Crystal; System; Functional; Remark; ΔE_rxn of the conversion [eV]
bare rutile SnO2(110); reaction Sn* + TiF4(g) → [1 Ti in Sn's place]* + SnF4(g) at a top Sn atom (originally bonded to 5 O), 1.29 nm² cell; rev-vdW-DF2//r²SCAN+rVV10; "not checked against measurements; sensitive to the slab's thickness"; 1.65
clean wurtzite ZnO(10-10) surface; reaction Zn* + Ga(CH3)3(g) → [1 Ga in Zn's place, with 1 CH3 adsorbed]* + Zn(CH3)2(g) at a top Zn atom (originally bonded to 3 O), simulation cell with a 1.34 nm² cross-section parallel to the surface; ωB97M-V//r²SCAN+rVV10; not checked against measurements; -1.10
bare monoclinic HfO2(-111); reaction Hf* + 2 AlCl3(g) → [2 Al in Hf's place, with 2 Cl adsorbed]* + HfCl4(g) at a top Hf atom (originally bonded to 6 O), 1.31 nm² cell; HSE06-D3(BJ)//r²SCAN+rVV10; not checked against measurements; -3.30
bare β-Ga2O3(010); reaction Ga* + TaCl5(g) → [1 Ta in Ga's place, with 2 Cl adsorbed]* + GaCl3(g) at a top Ga atom (originally bonded to 3 O), 1.37 nm² cell; RPBE//r²SCAN+rVV10; "not checked against measurements; the surface is metastable, as it has a lower form"; -3.98
clean MgO(100) slab; reaction Mg* + MoF6(g) → [1 Mo in Mg's place, with 4 F adsorbed]* + MgF2(g) at a top Mg atom (originally bonded to 5 O), simulation cell with a 1.41 nm² cross-section parallel to the surface; RPBE//r²SCAN+rVV10; not checked against measurements; -2.24
bare anatase TiO2(101) surface; reaction Ti* + HfCl4(g) → [1 Hf in Ti's place]* + TiCl4(g) at a top Ti atom (originally bonded to 5 O), simulation cell with a 1.55 nm² cross-section parallel to the surface; r²SCAN+rVV10; not checked against measurements; 0.09
bare NiO(100); reaction Ni* + BF3(g) → [1 B in Ni's place, with 1 F adsorbed]* + NiF2(g) at a top Ni atom (originally bonded to 5 O), 1.38 nm² cell; RPBE//r²SCAN+rVV10; not checked against measurements; 2.01
pristine (0001) facet of h-La2O3; reaction La* + B(CH3)3(g) → [1 B in La's place]* + La(CH3)3(g) at a top La atom (originally bonded to 6 O), simulation cell with a 1.20 nm² cross-section parallel to the surface; r²SCAN+rVV10; not checked against measurements; 5.57
bare bixbyite Sc2O3(111); reaction Sc* + Al(CH3)3(g) → [1 Al in Sc's place]* + Sc(CH3)3(g) at a top Sc atom (originally bonded to 5 O), 1.67 nm² cell; r²SCAN+rVV10; not checked against measurements; 3.04
clean CaO(100) slab; reaction Ca* + Al(CH3)3(g) → [1 Al in Ca's place, with 1 CH3 adsorbed]* + Ca(CH3)2(g) at a top Ca atom (originally bonded to 5 O), simulation cell with a 1.37 nm² cross-section parallel to the surface; rev-vdW-DF2//r²SCAN+rVV10; not checked against measurements; 2.71
bare bixbyite In2O3(111); reaction In* + GeCl4(g) → [1 Ge in In's place, with 1 Cl adsorbed]* + InCl3(g) at a top In atom (originally bonded to 5 O), 1.78 nm² cell; ωB97M-V//r²SCAN+rVV10; not checked against measurements; -0.97
adsorbate-free amorphous Al2O3; reaction Al* + BBr3(g) → [1 B in Al's place]* + AlBr3(g) at a top Al atom (originally bonded to 3 O), simulation cell with a 1.11 nm² cross-section parallel to the surface; RPBE//r²SCAN+rVV10; "not checked against measurements; one patch of a glass that a learned potential made"; -1.85
ZrO2(-111) (monoclinic phase, bare surface); reaction Zr* + TiCl4(g) → [1 Ti in Zr's place]* + ZrCl4(g) at a top Zr atom (originally bonded to 6 O), simulation cell with a 1.33 nm² cross-section parallel to the surface; RPBE//r²SCAN+rVV10; not checked against measurements; 0.39
bare Cu2O(111); reaction Cu* + BF3(g) → [1 B in Cu's place, with 2 F adsorbed]* + CuF(g) at a top Cu atom (originally bonded to 1 O), 1.24 nm² cell; RPBE//r²SCAN+rVV10; "not checked against measurements; a state may be metastable; another spin state is close in energy; its electronic state is in doubt; the new atom lies far from the old one's site"; 1.95
bare CuO(111); reaction Cu* + BCl3(g) → [1 B in Cu's place, with 1 Cl adsorbed]* + CuCl2(g) at a top Cu atom (originally bonded to 3 O), 1.39 nm² cell; rev-vdW-DF2//r²SCAN+rVV10; "not checked against measurements; its electronic state is in doubt; r2SCAN+rVV10 distorts this crystal's cell"; -1.04
clean MnO(100) slab; reaction Mn* + BCl3(g) → [1 B in Mn's place, with 1 Cl adsorbed]* + MnCl2(g) at a top Mn atom (originally bonded to 5 O), simulation cell with a 1.35 nm² cross-section parallel to the surface; ωB97M-V//r²SCAN+rVV10; not checked against measurements; -0.79
amorphous SiO2 with 1.4 free OH per nm²; reaction Si* + ZrCl4(g) → [1 Zr in Si's place]* + SiCl4(g) at a top Si atom (originally bonded to 4 O), simulation cell with a 1.45 nm² cross-section parallel to the surface; ωB97M-V//r²SCAN+rVV10; "not checked against measurements; one patch of a glass that a learned potential made; the site is in a strained three-membered ring; the surface is metastable, as it has a lower form"; 0.80